Calculated properties

Cd3 Sn1 Te4 (space group #121); r²SCAN+SOC; ΔH$_f$: -0.38 eV atom⁻¹
Ca2 S3 Sr1 (space group #164); GAM; min. optical phonon freq. at Γ (imag. as negative): 95.34 cm⁻¹; average high-frequency dielectric constant: 4.461; zero-frequency electronic refractive index (directional average): 2.112; n$_e$ − n$_o$: 0.002